Simulation summary

With rev-vdW-DF2, we obtain for the band of the rock of CH2 bonded to C and Zn (mixed with the rock of CH3 bonded to C; one mode per cell) at the reacting site after the step ZnEt2 → ZnEt* + Et* on clean Ir(111) surface (simulation cell of 1.0 nm²) (remark: not checked against measurements; the product may have lower forms) an IR band intensity per simulation cell (electric field along the surface normal) of 0.2 km/mol. Calculations on a C atom (in C4H14N2OZr; bonded to 3 H and N; one of 4 alike) of the adsorbed product of the step O-Zr(NMe2)3* + H2O → O-Zr(NMe2)2(OH)* + HNMe2 (earlier: Zr(NMe2)4 binds at O-H and loses NMe2 as HNMe2) on amorphous Ta2O5 with 4.7 OH per nm² (coverage 0.79 per nm²) with PBEsol ΔSCF on r2SCAN+rVV10 geometries (remark: its lab check passed, but had no case like this; one small patch, and a learned potential made the glass; the surface is metastable, as it has a lower form; one NMe2 had taken a further hydrogen beforehand, which the equation doesn't show; the product may have lower forms) yield an EB(C 1s) (adsorbate-free surface E_vac = 0, calibrated to one experimental line) of 290.51 eV. Calculations on an O atom (bonded to 3 In and 1 Zn; 3.87 Å from the defect) at interstitial H (charge +1; as a hydroxyl; nearest metals Zn at 2.4 Å, In at 2.5 Å, In at 2.6 Å, In at 2.7 Å and In at 3.0 Å) in amorphous In-Ga-Zn oxide (In:Ga:Zn = 5:1:6) with r2SCAN (remark: not checked against measurements; a learned potential made the glass; the structure isn't a minimum in HSE06; without the cell's charged background, about 0.2 eV higher per unit of positive charge; with the core hole its sign may differ) yield an initial-state O 1s core-level binding energy shift relative to the O average in the defect-free film of 0.13 eV and an initial-state oxygen 1s core-electron binding energy minus that of the same atom without the defect of 0.11 eV. With r2SCAN+rVV10, we obtain for O₃ adsorbed on α-cristobalite SiO₂(101) with 4.9 OCH₃ per nm² (molecular adsorbate, areal density 0.61 nm⁻²) (remark: at best metastable, as a reacted form is lower in r2SCAN+rVV10) a smallest interatomic distance between non-bonded adsorbate O and surface O atoms of 2.78 Å and a largest O-O bond length change upon adsorption of 0.007 Å. Calculations on Al on the Hf site paired with Sn on the Hf site in baddeleyite-type hafnium dioxide (charge 0, spin 1/2, about C1 symmetry, nucleus: O with 1 Al at 1.93 Å and 2 Hf at 2.02 to 2.04 Å, 2.63 Å from the atom with the most spin) with PBEsol on HSE06 geometries (remark: a lower, rearranged state exists) yield a ¹⁷O A_iso of -2.70 MHz, a ¹⁷O anisotropic hfi parameter (A∥ − a)/2 of -9.66 MHz, an electric quadrupole interaction constant eQV_zz/h of O-17 of -0.26 MHz and a site spin magnetisation (Voronoi-cell integration) of 0.060 electrons. With r2SCAN+rVV10, we obtain for one NH3 molecule in amorphous SiOₓ with x = 1.5 (modelled as Si44O66) (at one cell's bottleneck, in a ring of 8 Si and 7 O atoms, centred 1.72 Å from the nearest atom of the undisturbed glass, closest contact H to O 1.90 Å, at the transition state) (remark: the glass is a bond-switching model; for the intact gas, which may also react with the glass) a molecular Bader charge of 0.03 e, a maximum bond length in the molecule of 1.025 Å, a maximum host-atom displacement of 0.71 Å and a glass strain energy of 2.07 eV. Calculations on the etch step *TiF2 + *F → TiF3(g) (the Ti is an adatom, and takes F from the terrace) on (0001) surface of titanium carrying 7.6 F per nm² on the terrace (cell area 1.19 nm²) with RPBE//r2SCAN+rVV10 (remark: not checked against measurements; its electronic state is in doubt; r2SCAN+rVV10's magnetism here may be an artefact; the open-shell product is less sure) yield a ΔE_rxn including desorption of the products of 2.55 eV and an E_des of the gaseous product of 1.99 eV. Calculations on heavily doped GaAs (F-43m) with 3.12% substitution of As by P ([P] = 6.9×10²⁰ cm⁻³) (periodic charge-neutral doping, pristine r2SCAN lattice constants, SOC not included) with r2SCAN (remark: not checked against measurements) yield a valence-band shift ΔEv relative to the undoped crystal, aligned at the host cores of -0.013 eV, a band-unfolding weight of the VBM state of 100 %, a P contribution to the valence band maximum of 1.9 %, an energy shift of the bottom of the conduction band on doping, with the cores of the host atoms lined up of -0.003 eV, a remaining spectral weight at the bottom of the conduction band of 100 % and a P contribution to the conduction band minimum of 1.8 %.